We ran rev-vdW-DF2 on MoN on Mo(111) (remark: this method missed its lab check) and found that its formation energy with Mo(s), NH3(g) and H2(g) as reference states is -0.21 eV.
We ran r2SCAN+rVV10//rev-vdW-DF2 on SiCl2CH3 on Ru(0001) (remark: the same calculation in rev-vdW-DF2 missed its lab check) and found that its ΔE_form (ref. CH4(g), SiH4(g), HCl(g), H2(g)) is -3.83 eV.